Computed values

Calculations on CH2C(N)CHO adsorbed on Cu(111) with rev-vdW-DF2 (remark: this method missed its lab check) yield a ΔE<sub>f</sub> [CH<sub>4</sub>(g)/NH<sub>3</sub>(g)/H<sub>2</sub>O(g)/H<sub>2</sub>(g) reference] of 5.07 eV.
With transition-state theory on rev-vdW-DF2//r2SCAN+rVV10 (no better than guessing on published processes), we obtain for the initial uptake of tricarbonyl(trimethylenemethane)ruthenium after the inhibitor butanal (100 Pa; a layer with a one-molecule gap in each cell wherever it stays) on bare (100) face of TiN vs. amorphous SiO<sub>2</sub> with 4.1 OH per nm² (precursor at 10 Pa) (remark: this method missed its lab check on sticking probabilities; first steps on ideal surfaces, not a film's selectivity; one patch of a glass that a learned potential made; the limits are for a further step that takes 1 s or no time; the reference surface relaxed to a lower form; the slab has a lower form; this approach missed its lab check on selectivity; uptake on TiN(100) is rough) a lower end of the estimated range of log10 of the TiN(100) versus SiO<sub>2</sub> uptake-rate ratio at 250 °C of -19.0, a lower end of the estimated range of log10 of the TiN(100) versus SiO<sub>2</sub> uptake-rate ratio at 350 °C of -16.1, an upper limit of log10 of the uptake rate on TiN(100) over that on SiO<sub>2</sub> at 250 °C of -16.7 and an upper limit of log10 of the uptake rate on TiN(100) over that on SiO<sub>2</sub> at 350 °C of -12.1.
Calculations on an In atom (neighbours O at 2.07, 2.09, 2.09, 2.16 and 2.32 Å; nearest metal Ga at 3.11 Å; 2.13 Å from the defect) at an O vacancy (charge +1; the missing O was bonded to 1 In and 2 Ga; nearest metals Ga at 1.7 Å, In at 2.1 Å, Ga at 2.6 Å, Ga at 2.6 Å and Ga at 3.4 Å) in amorphous In-Ga-Zn oxide (In:Ga:Zn = 2:3:1) with LAK on r2SCAN geometries (remark: a learned potential made the glass; this form is never the stable one in HSE06) yield a s-like net spin within the atom's PAW radius of 0.009 electrons, an atomic p spin population (PAW sphere) of 0.014 electrons and a n<sub>d</sub>↑ − n<sub>d</sub>↓ in the atom's PAW sphere of 0.009 electrons.
With B3LYP-D4/C-PCM, we obtain for the first transition state in the aqueous cleavage of the Si-N bond of Si(OH)3-N(SiH3)2 (a cluster model of silicon nitride) by NH2OH (by its O) (3 further explicit waters, etchant at 1 mol/L, associative path; at this point: Si-O forms) a length of the Si–N bond to the leaving group of 1.732 Å, a magnitude of the imaginary wavenumber of 87 1/cm, a silicon–oxygen separation along the forming bond of 2.316 Å and an angle between the incoming and leaving groups at the reaction center of 79 °.